Simulation summary

Crystal; Space group; Functional; Magnetization M [μB/atom]
tetragonal LaRh2Ga2; P4/nmm, no. 129; r²SCAN+rVV10; 0.00
PbHf(BO3)2; R-3; DFT-r2SCAN; 0.00
Zr2Ti3CuSb3; P63/mcm; r²SCAN+rVV10; 0.00
orthorhombic RbNiWCl6; P2221, no. 17; r²SCAN+U+rVV10; 0.00
orthorhombic Bi4Ti3O12 (BIT); Fmm2, no. 42; DFT-PBE; 0.00
trigonal ScTi3Se8; P-3m1, no. 164; DFT-r2SCAN; 0.00
monoclinic Na2(NH3)H2; Cm, no. 8; r²SCAN+rVV10; 0.00
monoclinic Cu2Fe4S7; C2, no. 5; DFT-r2SCAN; 0.00
NaBi2TaO6; R3; DFT-HSE06; 0.00
monoclinic K6O(O2)2; C2/m, no. 12; DFT-PBE; 0.00
tetragonal Mn4Rh; I4/m, no. 87; DFT-PBE; 0.00
Mg3Ir; P63/mmc; DFT-r2SCAN; 0.00